Calculated properties

| crystal | symmetry | functional | remark | formation energy referenced to the R3m phases of In4GaAs5 and Al4GaAs5 [meV/atom] |
|---|---|---|---|---|
| Al3In5Ga2As10 | Pm | DFT (PBEsol) | - | 6.254 |
| Al3InGaAs5 | Pm | SCAN | doubtful: it includes the strain energy of another functional's geometry | 6.467 |